PBEsol run on Pb3MgS2Se2 (R3m) finished: G_Hill = 29.76 GPa, isotropic Young's modulus in the Voigt–Reuss–Hill (VRH) scheme = 76.52 GPa, C11 = 92.38 GPa, C12 = 38.57 GPa, C13 = 45.88 GPa
HSE06 run on NaLaSe2 (sodium lanthanum selenide) (#166) finished: calculated band gap Eg = 2.89 eV